Computed values

| Crystal | Case | Method | Remark | Result |
|---|---|---|---|---|
| silicon vacancy near the interface between SiO2 and Si0.75Ge0.25(110) strained to the Si lattice | depth in Si0.75Ge0.25 = 4.5 Å relative to interface 2, first-shell neighbours 1×Ge, 3×Si | hybrid DFT (HSE06) | one site in one model; a nearby site is lower; a lower state of another sort isn't counted; this method missed its lab check | optical (vertical) defect level for charge -1 → -2, referenced to the valence band edge of Si0.75Ge0.25 1.04 eV; E_rel (q: -1 → -2, after the vertical transition) 0.26 eV; optical (vertical) defect level for charge -2 → -1, referenced to the valence band edge of Si0.75Ge0.25 0.56 eV; E_rel (q: -2 → -1, after the vertical transition) 0.22 eV; total mass-weighted displacement, -1/-2 5.2 amu^½ Å |
| vacant Ge site near the interface between a pseudomorphic Si0.75Ge0.25 layer and its Si(001) substrate | depth in Si0.75Ge0.25 = 4.9 Å relative to interface 1, first-shell neighbours 1×Ge, 3×Si | hybrid DFT (HSE06) | one site in one model; this method missed its lab check; includes rebonding | optical (vertical) defect level for charge -1 → -2, referenced to the valence band edge of Si0.75Ge0.25 0.98 eV; E_rel (q: -1 → -2, after the vertical transition) 0.26 eV; optical (vertical) defect level for charge -2 → -1, referenced to the valence band edge of Si0.75Ge0.25 0.44 eV; E_rel (q: -2 → -1, after the vertical transition) 0.28 eV; total mass-weighted displacement, -1/-2 6.9 amu^½ Å |
| V_O defect in the vicinity of the interface between HfO2/SiO2 and Si0.75Ge0.25(001) coherently strained to Si | 2.2 Å into the amorphous SiO2 from interface 1, the upper (001) face of Si0.75Ge0.25 against SiO2, at a site bonded to 2 Si | hybrid DFT (HSE06) | one site in one model; one charge is only metastable; not converged with the cell's size; this method missed its lab check; includes rebonding | optical (vertical) defect level for charge +2 → +1, referenced to the valence band edge of Si0.75Ge0.25 1.18 eV; E_rel (q: +2 → +1, after the vertical transition) 2.38 eV; total mass-weighted displacement, +2/+1 20.0 amu^½ Å |